r2SCAN meta-GGA predicts that Pd2Si in P-62m (remark: not checked against measurements) has an AFS (sum of spin-up and spin-down) of 16.4 Å⁻², an average carrier speed at the Fermi level of 7.75 ×10⁵ m/s and a N(EF) of 0.192 states/(eV atom).